Computed values

Compound & Theory & Remark & Result \\
\hline
hexagonal YSi$_2$(11-20)/Cu$_2$ZnSiS$_4$(010) interface & r²SCAN+rVV10 & this method failed a lab check: work of separation & W$_{sep}$ 0.743 J m⁻² \\
Pa-3 ZnSe2(100) on F-43m HoNiSb(100) & r²SCAN+rVV10 & - & W$_{sep}$ 1.89 J m⁻²; d$_{min}$ (film–substrate) 2.33 angstrom; interfacial dipole 0.897 eV \\
LaOF(100)/AlGaAs$_2$(100) [zincblende (110)] interface, fit 4 & r²SCAN+rVV10 & - & W$_{sep}$ 0.764 J m⁻²; d$_{min}$ (film–substrate) 1.74 angstrom; interfacial dipole -2.28 eV \\
FePd(001)/IrO$_2$(110) interface, fit 2 & r²SCAN+rVV10 & - & W$_{sep}$ 4.10 J m⁻²; d$_{min}$ (film–substrate) 1.84 angstrom; ΔΦ (FePd relative to IrO$_2$) -1.80 eV \\
TlInSe$_2$(100)/InSe(0001) [P6$_3$/mmc] interface & r²SCAN+rVV10 & - & W$_{sep}$ 0.221 J m⁻²; d$_{min}$ (film–substrate) 3.52 angstrom; interfacial dipole 0.0855 eV \\
F-43m GaP(110) on Fm-3m CaTe(100) & r²SCAN+rVV10 & - & W$_{sep}$ 0.308 J m⁻²; d$_{min}$ (film–substrate) 2.83 angstrom; interfacial dipole 0.510 eV \\
SrTiO$_3$(100)/ZnAl$_2$Se$_4$(100) interface & r²SCAN+rVV10 & - & W$_{sep}$ 0.284 J m⁻²; d$_{min}$ (film–substrate) 3.18 angstrom; interfacial dipole -0.482 eV \\
CaGeN$_2$(110)/CaZnF$_4$(001) interface & r²SCAN+rVV10 & - & W$_{sep}$ 1.68 J m⁻²; d$_{min}$ (film–substrate) 1.92 angstrom; interfacial dipole -1.19 eV \\
Rh(110)/Ta$_3$N$_5$(001) interface, fit 2 & r²SCAN+rVV10 & this method failed a lab check: work of separation & W$_{sep}$ 3.21 J m⁻² \\
CuAlS$_2$(110)/BaF$_2$(111) interface, fit 2 & r²SCAN+rVV10 & - & W$_{sep}$ 0.886 J m⁻²; d$_{min}$ (film–substrate) 1.73 angstrom; interfacial dipole 2.03 eV \\
LaRh(010)/WSi$_2$(001) interface & r²SCAN+rVV10 & - & W$_{sep}$ 2.83 J m⁻²; d$_{min}$ (film–substrate) 2.27 angstrom; ΔΦ (LaRh relative to WSi$_2$) -1.76 eV \\
P6422 TaSi2(10-10) on Im-3m Ta(110) & r²SCAN+rVV10 & - & W$_{sep}$ 4.78 J m⁻²; d$_{min}$ (film–substrate) 2.49 angstrom; ΔΦ (TaSi$_2$ relative to Ta) -0.460 eV \\
hexagonal Co(0001)/t-ZrO$_2$(101) interface & r²SCAN+rVV10 & this method failed a lab check: work of separation & W$_{sep}$ 1.37 J m⁻² \\
F-43m AlAs(111)A on R-3c Al2O3(0001) & r²SCAN+rVV10 & - & W$_{sep}$ 1.25 J m⁻²; d$_{min}$ (film–substrate) 1.91 angstrom; interfacial dipole 0.665 eV \\
KNdS$_2$(10-14)/SrTiO$_3$(100) interface & r²SCAN+rVV10 & - & W$_{sep}$ 0.816 J m⁻²; d$_{min}$ (film–substrate) 2.43 angstrom; interfacial dipole -0.241 eV \\
Li(110)/HgIn(11-20) interface, fit 3 & r²SCAN+rVV10 & - & W$_{sep}$ 1.60 J m⁻²; d$_{min}$ (film–substrate) 2.64 angstrom; ΔΦ (Li relative to HgIn) -0.811 eV \\
Fm-3m NbN(100) on R-3m Sr2NI(10-14) & r²SCAN+rVV10 & this method failed a lab check: work of separation & W$_{sep}$ 1.14 J m⁻² \\
SiO$_2$(110) [I-42d]/CaCN$_2$(01-12) interface & r²SCAN+rVV10 & - & W$_{sep}$ 1.02 J m⁻²; d$_{min}$ (film–substrate) 1.75 angstrom; interfacial dipole 1.32 eV \\
P63/mmc Ti2GaN(0001) on I-42d CuAlS2(101) & r²SCAN+rVV10 & this method failed a lab check: work of separation & W$_{sep}$ 2.62 J m⁻² \\
Cmce Ga(001) on Im-3m W(100), fit 4 & r²SCAN+rVV10 & - & W$_{sep}$ 4.27 J m⁻²; d$_{min}$ (film–substrate) 2.60 angstrom; ΔΦ (Ga relative to W) -0.225 eV \\
Fm-3m LuN(100) on Pmc21 InGaN2(010) [wurtzite (10-10)] & r²SCAN+rVV10 & - & W$_{sep}$ 1.40 J m⁻²; d$_{min}$ (film–substrate) 2.30 angstrom; interfacial dipole -0.869 eV \\
B$_6$P(10-11)/TiPtGe(110) interface & r²SCAN+rVV10 & - & W$_{sep}$ 2.90 J m⁻²; d$_{min}$ (film–substrate) 2.20 angstrom; interfacial dipole 0.989 eV \\
Fm-3m YH2(111) on R-3m Bi2GeTe4(0001), fit 2 & r²SCAN+rVV10 & this method failed a lab check: work of separation & W$_{sep}$ 1.19 J m⁻² \\
TaB$_2$(0001)/Sr$_2$NI(0001) interface & r²SCAN+rVV10 & this method failed a lab check: work of separation & W$_{sep}$ 0.468 J m⁻² \\
La$_2$TiO$_5$(001)/CaCd$_2$As$_2$(0001) interface & r²SCAN+rVV10 & - & W$_{sep}$ 0.893 J m⁻²; d$_{min}$ (film–substrate) 2.21 angstrom; interfacial dipole -1.23 eV \\
SnS(100)/SnO$_2$(110) interface & r²SCAN+rVV10 & - & W$_{sep}$ 0.667 J m⁻²; d$_{min}$ (film–substrate) 2.11 angstrom; interfacial dipole -1.79 eV \\
t-ZrO$_2$(001)/Y$_2$Ti$_2$O$_7$(100) interface & r²SCAN+rVV10 & - & W$_{sep}$ 2.00 J m⁻²; d$_{min}$ (film–substrate) 1.97 angstrom; interfacial dipole 0.599 eV \\
R-3m Ba2NF(10-14) on Fm-3m BaS(100) & r²SCAN+rVV10 & - & W$_{sep}$ 0.443 J m⁻²; d$_{min}$ (film–substrate) 2.82 angstrom; interfacial dipole -0.479 eV \\
CsBr(110)/InAs(110) interface, fit 2 & r²SCAN+rVV10 & - & W$_{sep}$ 0.245 J m⁻²; d$_{min}$ (film–substrate) 2.81 angstrom; interfacial dipole -1.30 eV \\
CoSi(110)/LiGa(110) interface & r²SCAN+rVV10 & - & W$_{sep}$ 2.06 J m⁻²; d$_{min}$ (film–substrate) 2.36 angstrom; ΔΦ (CoSi relative to LiGa) 0.994 eV \\
As$_2$Te$_3$(100)/Ta$_3$N$_5$(001) interface & r²SCAN+rVV10 & - & W$_{sep}$ 0.562 J m⁻²; d$_{min}$ (film–substrate) 3.08 angstrom; interfacial dipole -0.187 eV \\
R-3m NaTmS2(0001) on P63/mmc MoSe2(0001) & r²SCAN+rVV10 & - & W$_{sep}$ 0.294 J m⁻²; d$_{min}$ (film–substrate) 2.84 angstrom; interfacial dipole -1.23 eV \\